| Crystal | Symmetry | Method | Density of states within about 0.4 eV of the Fermi level [states/eV per atom] |
|---|---|---|---|
| cubic PtZn$_3$ | Pm$\bar{3}$m | rVV10 | 0.297 |